We ran one-shot HSE06 on r2SCAN+rVV10 orbitals and geometries on a free-standing Hf₀.₅Zr₀.₅O₂ slab (parent phase: polar orthorhombic Pca21, orientation: (100), cation layers: 6) (polar axis c, Hf and Zr in alternate planes, with 4 H2O taken up on each face per 26 Å² cell) (remark: not checked against measurements; some molecules are loosely bound and turn easily; sensitive to the arrangement of H; the k-mesh can miss a band edge) and found that its ionization potential (IP) on the positive-polarization side is 6.40 eV, its IP (P⁻ surface) is 6.67 eV, its χ (P⁺ surface) is 0.92 eV, its electron affinity (negative polarization face) is 1.19 eV and its calculated energy band gap (counting any surface states) is 5.48 eV. We ran DFT-PBEsol on Zr-alloyed SrTiO₃ perovskite with 1 Zr on the Ti sublattice per 4 formula units ((111) film clamped to the lattice of SrRuO3, space group P1, pseudocubic axes a ≤ b ≤ c, single domain at 0 K and fixed strain) (remark: the same calculation in r2SCAN+rVV10 missed its lab check; functionals disagree over twofold along one direction; for one orientation of the dopants; the cell is polar, so this may be a frozen ferroelectric's response; omits the quantum motion that keeps real SrTiO3 non-polar) and found that its static relative permittivity εr (lowest principal value) is 52.1, its second-largest eigenvalue of the total (electronic + ionic) dielectric tensor is 148 and its highest principal value of the static permittivity tensor is 160. We ran RPBE on Pt2Al3 [P-3m1] (remark: not checked against measurements) and found that its unbound Schottky defect formation energy per f.u. is 7.19 eV, its antisite defect pair formation energy in the dilute limit, without binding energy is 4.04 eV, its Pt Frenkel pair formation energy for well-separated defects is 2.77 eV and its Al Frenkel pair formation energy for well-separated defects is 2.82 eV. When the 11 O atoms (those within 4 Å of the defect) at interstitial H (charge -1; as H on metal; nearest metals Ga at 1.7 Å, In at 1.9 Å, In at 3.0 Å, Ga at 3.0 Å and In at 3.2 Å) in amorphous multicomponent oxide with In, Ga and Zn cations in a mole ratio of 2:1:2 is calculated with DFT-r2SCAN (remark: not checked against measurements; a learned potential made the glass; usually not the lowest form at this charge; without the cell's charged background, about 0.2 eV higher per unit of positive charge), the average initial-state O 1s core-level binding energy shift relative to the same atoms in the defect-free structure is -0.01 eV. When CNb₂ [#164] (r2SCAN structure) is calculated with r2SCAN + Boltzmann transport with a constant relaxation time (remark: this method missed its lab check on Hall coefficients for a constant mean free path; the lattice has imaginary phonons at 295 K in one or more functionals), the initial slope dρ_H/dB of the ordinary Hall resistivity for B ∥ a at 295 K (negative if electron-like) is -35.7 ×10⁻¹⁰ m³/C, the ordinary Hall coefficient R0 in the low-field limit (T = 295 K, H ∥ c, negative for electrons) is -25.8 ×10⁻¹⁰ m³/C and the orientation-averaged normal Hall coefficient at 295 K (low field, negative for n-type conduction) is -32.4 ×10⁻¹⁰ m³/C. When a ruthenium-for-lithium substitution (Ru_{Li}) in ferroelectric LiO₃Ta [#161] is calculated with DFT-r2SCAN, the minimum Ru–O interatomic distance in charge state +2 is 2.04 Å, the Ru off-site displacement, q = +2 is 0.31 Å, the minimum Ru–O interatomic distance in charge state +1 is 2.10 Å, the Ru off-site displacement, q = +1 is 0.39 Å, the minimum Ru–O interatomic distance in charge state 0 is 2.13 Å and the Ru off-site displacement, q = 0 is 0.39 Å. We ran RPBE//rev-vdW-DF2 on a (331)-oriented surface of Al₂Pt [#225] (outer planes as cut: Al/Pt/Al/Al at depths of 0.0/0.3/0.7/1.4 Å) (remark: not checked against measurements) and found that its workfunction is 4.29 eV. We ran DFT-r2SCAN on one impact of a neutral 25 eV Cl atom on clean Ru(0001) surface (incident along the normal, aimed at a point 0.1 Å from the highest Ru atom, on a line that passes 0.10 Å from Ru at the top and 1.48 Å from Ru 2.0 Å below the top, slab at 0 K, at the moment of the greatest force on the projectile) (remark: not checked against measurements; one trajectory, not a mean) and found that its E_pot relative to the resting slab plus the isolated projectile is 18.45 eV. When a (101)-oriented surface of Rh₂Si [#62] (outer planes as cut: Rh/Rh/Si/Rh at depths of 0.0/0.8/1.2/1.4 Å, axes: 5.5 × 3.9 × 7.4 Å) is calculated with RPBE//rev-vdW-DF2 (remark: not checked against measurements), the workfunction is 4.36 eV. When the gas-phase reaction Co(EtCp)2 → Co(EtCp)(CH3) + cyclo[C(CH2)CHCHCHCH] is calculated with r2SCAN+rVV10//PBE0-D3(BJ) (remark: not checked against measurements; a ground state's spin is unsure), the ΔHr(T = 298 K) is 302.8 kJ/mol. We ran RPBE//rev-vdW-DF2 on the reaction Rh(CH2CHCHCH2)(Cp)* → Rh(CH2CHCCH2)(Cp)* + H* on Rh(211) (remark: this method puts whole depositions too far uphill) and found that its ΔE_rxn (species adsorbed separately) is -0.70 eV. When a C atom (in C2H5S; bonded to 2 H, C and S) of reacted EtSH (split into C2H5S (on Zn) and H (on O)) on bare a-InGaZnO₄ surface (coverage 0.86 per nm²) is calculated with r2SCAN+rVV10 (remark: one small patch, and a learned potential made the glass; other products may be lower), the bond distance R(C–H) is 1.09 Å, the interatomic distance between bonded C atoms is 1.51 Å, the bond distance R(C–S) is 1.85 Å and the z coordinate relative to the highest non-hydrogen atom of the slab without adsorbate is 1.1 Å. When Mo(CO)6 adsorbed on bare TiN(100) (coverage 0.86 per nm², intact) is calculated with r2SCAN+rVV10 (remark: this method missed its lab check), the E_slab+ads − E_slab − E_ads,free is -1.65 eV. When rutile TiO₂ with 2 La_Ti and 1 V_O per 8-f.u. cell (lowest arrangement found, (110) film at -2% biaxial strain, space group P1, the ideal rutile cell's axes a ≤ b, single domain at 0 K and fixed strain) is calculated with r2SCAN+rVV10 with PBEsol's Born charges and ε∞ (remark: this method missed its lab check; the rutile cell is probably only metastable; the rutile cell is partly reconstructed; for one orientation of the dopants; undoped rutile TiO2 comes out much too soft), the average static dielectric constant is 23.1, the zero-frequency dielectric constant for E ⊥ film plane is 13.6, the static dielectric constant along a is 20.2, the static κ along the b axis is 20.6 and the zero-frequency relative permittivity for E ∥ c is 28.7. When an F atom (in F3Si; bonded to Si) of reacted SiF4 (split into F3Si (on Mo) and F (on Mo)) on clean Mo(110) surface (coverage 0.89 per nm²) is calculated with r2SCAN ΔSCF on r2SCAN+rVV10 geometries (remark: not checked against measurements; other products may be lower), the F 1s core-level shift (CLS) from F bound to Si in gas-phase SiF₄ after conversion to the vacuum scale by adding the adsorbate-free surface's work function is -4.01 eV, the F 1s CLS in the initial-state approximation, relative to F bonded to Si in gas-phase SiF₄, after addition of the adsorbate-free slab's work function is -1.13 eV and the final-state contribution to the F 1s core-level shift relative to F bonded to Si in gas-phase SiF₄, with the work function of the adsorbate-free surface added is -2.88 eV. When the reaction aniline → NHPh* + H* (by N-H scission, on the surface's metal atoms) on W(110) with a (2×1) array of threefold-coordinated O adatoms at a coverage of 0.5 ML (1.13 nm² cell) is calculated with RPBE//r2SCAN+rVV10 (remark: r2SCAN+rVV10 missed its lab check on barriers), the Ea from the adsorbed state is 1.26 eV and the TS energy relative to separated reactants is 1.32 eV. We ran DFT-r2SCAN on an O atom (bonded to 3 In; 3.07 Å from the defect) at an O vacancy (charge 0; the missing O was bonded to 3 In and 1 Ga; nearest metals In at 1.8 Å, Ga at 1.9 Å, In at 2.6 Å, In at 3.4 Å and In at 3.6 Å) in amorphous multicomponent oxide with In, Ga and Zn cations in a mole ratio of 2:1:1 (remark: not checked against measurements; a learned potential made the glass; with the core hole its sign may differ) and found that its O 1s binding energy shift without final-state effects, relative to the O average in the defect-free film is -0.25 eV and its initial-state oxygen 1s core-electron binding energy minus that of the same atom without the defect is 0.26 eV. When As₂CaPd₂ [#139] (r2SCAN structure) is calculated with HSE06 + Boltzmann transport with a constant relaxation time (remark: the same calculation in r2SCAN missed its lab check on Hall coefficients for a constant mean free path), the initial slope dρ_H/dB of the ordinary Hall resistivity for B ∥ a at 295 K (negative if electron-like) is -0.591 ×10⁻¹⁰ m³/C, the ordinary Hall coefficient R0 in the low-field limit (T = 295 K, H ∥ c, negative for electrons) is -0.323 ×10⁻¹⁰ m³/C and the orientation-averaged normal Hall coefficient at 295 K (low field, negative for n-type conduction) is -0.502 ×10⁻¹⁰ m³/C. When the gas-phase reaction Fe(dmp)2 → Fe(dmp) + dmp (dmp: 3-dimethylaminopropyl) is calculated with a collision-limit estimate on ωB97M(2)//PBE0-D3(BJ) (remark: not checked against measurements; a ground state's spin is unsure), the upper-bound log10 k(p→∞) at 200 °C, with k in s⁻¹ is -14.7, the upper-bound log10 k(p→∞) at 300 °C, with k in s⁻¹ is -8.4 and the upper-bound log10 k(p→∞) at 400 °C, with k in s⁻¹ is -3.9. We ran DFT-HSE06 on N-decorated O vacancy near the interface of amorphous Al₂O₃ on amorphous InGaZnO₄ (2.0 Å into the amorphous Al2O3 from interface 2) (remark: one site in one model; its depth differs with its charge; this method missed its lab check) and found that its (+2/+1) charge transition level above the VBM of amorphous InGaZnO₄ is 1.32 eV. When CH₃C(O)CHC(O)CHO* on Cu(111) is calculated with optB88-vdW//rev-vdW-DF2 (remark: the same calculation in rev-vdW-DF2 missed its lab check), the formation energy w.r.t. CH₄(g) + H₂O(g) + H₂(g) is 6.56 eV. When a free-standing (100) film of 8 cation layers cut from anatase (I41/amd) TiO2 (at -2% biaxial strain, bare) is calculated with r2SCAN+rVV10 (remark: not checked against measurements), the average net cation charge from Bader analysis in cation layer 1 from the surface, mean of both surfaces is 2.27 e, the average net cation charge from Bader analysis in cation layer 2 from the surface, mean of both surfaces is 2.33 e, the average net cation charge from Bader analysis in cation layer 3 from the surface, mean of both surfaces is 2.36 e and the average net cation charge from Bader analysis in cation layer 4 from the surface, mean of both surfaces is 2.36 e. When the gas-phase dissociative electron attachment e⁻ + In(allyl)2 → In(allyl)⁻ + allyl is calculated with ωB97M-V//ωB97X-D3(BJ) (remark: not checked against measurements), the thermodynamic threshold energy at 0 K is 0.15 eV. When CSi [#186] (4H polytype, in compression along [10-10], other stresses relaxed) is calculated with RPBE (remark: not checked against measurements), the theoretical compressive strength at the first true-stress peak is 66.9 GPa and the compressive engineering strain at peak stress is 16.8 %. When a C atom (bonded to 3 H and C; one of 3 alike) of gaseous tris(methylcyclopentadienyl)scandium (Sc(MeCp)3) (isolated molecule) is calculated with RPBE ΔSCF on r2SCAN+rVV10 geometries (remark: its lab check passed, but lacked some of these elements), the carbon 1s ionisation energy referred to the vacuum level and calibrated against one measured line is 290.43 eV and the carbon 1s core-electron binding energy shift (ΔCEBE) from C bonded to 4 H in gaseous CH₄ is -0.41 eV. When aluminum-on-tungsten-site plus tungsten monovacancy pair in Al₅W [#182] is calculated with DFT-r2SCAN (remark: not checked against measurements; its lowest form is Al vacancy plus 2 × Al on W's site; uses lower magnetic states in which it wasn't relaxed), the migration volume along c is 3.5 Å^3, the Vineyard prefactor of the jump rate, c-axis hop is 870 THz and the unstable-mode frequency (magnitude) at the saddle point for diffusion along [001] is 2.7 THz. When a Si₂Ge≡Si• defect at the SiO₂/Si₀.₇₅Ge₀.₂₅(110) interface, Si₀.₇₅Ge₀.₂₅ pseudomorphic to Si (0.9 Å into the Si0.75Ge0.25 from interface 2) is calculated with HISS (remark: one site in one model; one charge is only metastable; the same calculation in HSE06 failed its lab check on Si and SiC), the 0/-1 CTL relative to the Si₀.₇₅Ge₀.₂₅ VBM is 1.21 eV. When the reaction InCl3* + CO(g) → InCl3(CO)* at a top In atom (originally bonded to 5 O) on pristine bixbyite In₂O₃(111) surface (1.78 nm² cell) is calculated with HSE06-D3(BJ)//r2SCAN+rVV10 (remark: not checked against measurements; a state may be metastable; the last uptake includes an O atom's return to its site), the reaction energy of the ligand's uptake is 0.21 eV. When heavily bismuth-doped silicon (Fd-3m, 3.12% of sites substituted, 1.5×10²¹ cm⁻³) (periodic array of neutral dopants, at the undoped r2SCAN lattice, no spin-orbit coupling) is calculated with LAK on r2SCAN geometries (remark: the same calculation in HSE06 missed its lab check), the calculated doping-induced band gap change between the host-like band edges is -0.144 eV. When wurtzite Al₀.₇₅Sc₀.₂₅N co-doped with Zn (8.33% of cation sites) and Hf (8.33% of cation sites) (stress-free, one quasi-random Al28Sc12Hf4Zn4N48 cell, single domain) is calculated with DFT (LDA) (remark: not checked against measurements), the piezoelectric tensor component e33 is 2.94 C/m², the piezoelectric tensor component e31 is -0.79 C/m², the piezoelectric tensor component e15 is -0.29 C/m² and the thin-film piezoelectric stress constant e31,f (clamped) is -3.02 C/m². We ran DFT-r2SCAN on the recoil ejection of Cl from the surface of hydroxylated monoclinic HfO2(-111), with 2.3 terminal OH and 2.3 bridging OH per nm², then modified (OH replaced by Cl: 0.8 per nm²) (kick along the outward normal to the Cl atom, which has 3 Cl-Hf bonds to the surface and is outermost, 1.31 nm² cell at 0 K) and found that its mean length of its Cl-Hf bonds to the surface (before the kick) is 3.09 Å, its q(Cl) of the kicked atom (Bader partitioning, before recoil) is -0.74 e and its mean Bader charge ⟨q_Hf⟩ of its bonding partners before the recoil is 2.63 e. When MoO2Cl2 adsorbed on pristine Si–Co–Si trilayer-terminated CoSi₂(111) (1.10 nm² cell) is calculated with r2SCAN+rVV10 (remark: the adsorbed molecule has a nearly broken bond), the adsorption-induced change in cell dipole moment, positive with the positive end outward is -0.28 e Å, the ΔWF upon adsorption is 0.46 eV, the shift in the adsorption energy due to zero-point vibrations is 0.06 eV and the ΔS_ads (harmonic, 250 °C, 1 bar) is -209 J/(mol K).